compound & system & theory & remark & electromechanical coupling kt² [%] \\
\hline
wurtzite-type AlN with indium substituted on 12.5% and lanthanum on 12.5% of the cation sites & cell and ions relaxed to zero stress, single Al$_{36}$In$_{6}$La$_{6}$N$_{48}$ SQS cell & r²SCAN & the same calculation in r2SCAN+rVV10 missed its lab check & 6.2 \\
wurtzite-type AlN with zinc substituted on 12.5% and zirconium on 12.5% of the cation sites & cell and ions relaxed to zero stress, single Al$_{36}$Zn$_{6}$Zr$_{6}$N$_{48}$ SQS cell & r²SCAN+rVV10 & this method missed its lab check & 12.2 \\
wurtzite-type AlN with beryllium substituted on 16.7% and zirconium on 16.7% of the cation sites & cell and ions relaxed to zero stress, single Al$_{32}$Be$_{8}$Zr$_{8}$N$_{48}$ SQS cell & LDA & the same calculation in r2SCAN+rVV10 missed its lab check & 13.6 \\
wurtzite-type GaN with zinc substituted on 16.7% and niobium on 8.33% of the cation sites & cell and ions relaxed to zero stress, single Ga$_{36}$Zn$_{8}$Nb$_{4}$N$_{48}$ SQS cell & GGA-PBEsol & not checked against measurements & 2.1 \\
wurtzite-type AlN with lutetium substituted on 50% of the cation sites & cell and ions relaxed to zero stress, single Al$_{24}$Lu$_{24}$N$_{48}$ SQS cell & HSE & the same calculation in r2SCAN+rVV10 missed its lab check & 26.5 \\
wurtzite-type ZnO with calcium substituted on 8.33% of the cation sites & (0001) film, equibiaxial strain -2%, one SQS realization, cell contents Zn$_{44}$Ca$_{4}$O$_{48}$ & r²SCAN & not checked against measurements & 6.2 \\
wurtzite-type AlN with scandium substituted on 41.7% of the cation sites & (0001) film, equibiaxial strain -1%, one SQS realization, cell contents Al$_{28}$Sc$_{20}$N$_{48}$ & GGA-PBEsol & the same calculation in r2SCAN+rVV10 missed its lab check; functionals disagree widely & 24.6 \\
wurtzite-type AlN with calcium substituted on 8.33% and hafnium on 8.33% of the cation sites & (0001) film, equibiaxial strain +2%, one SQS realization, cell contents Al$_{40}$Ca$_{4}$Hf$_{4}$N$_{48}$ & r²SCAN+rVV10 & this method missed its lab check & 16.7 \\
wurtzite-type AlN with strontium substituted on 4.17% and zirconium on 4.17% of the cation sites & cell and ions relaxed to zero stress, single Al$_{44}$Sr$_{2}$Zr$_{2}$N$_{48}$ SQS cell & GGA-PBEsol & the same calculation in r2SCAN+rVV10 missed its lab check & 9.1 \\
wurtzite AlN with Zn on 8.33% of the cation sites and Ti on 8.33% of the cation sites & (0001) film at +1% biaxial strain, one quasi-random Al40Zn4Ti4N48 cell & r²SCAN & the same calculation in r2SCAN+rVV10 missed its lab check & 10.3 \\
Al$_{0.67}$Sc$_{0.33}$N (wurtzite), Ti content 6.25% of cation sites, compensating cation vacancies 2.08% of cation sites & cell and ions relaxed to zero stress, single Al$_{28}$Sc$_{16}$Ti$_{3}$N$_{48}$ SQS cell & GGA-PBEsol & the same calculation in r2SCAN+rVV10 missed its lab check & 33.4 \\
wurtzite Al$_{0.67}$Sc$_{0.33}$N in which Ca replaces 8.33% of the cations and O replaces 8.33% of the anions & cell and ions relaxed to zero stress, single Al$_{28}$Sc$_{16}$Ca$_{4}$N$_{44}$O$_{4}$ SQS cell & r²SCAN & the same calculation in r2SCAN+rVV10 missed its lab check & 18.9 \\